Simulation summary

Ga5AlP6 [Pm]
functional: PET-OMat-S (machine-learned potential)
atomic volume: 20.9 Å3/atom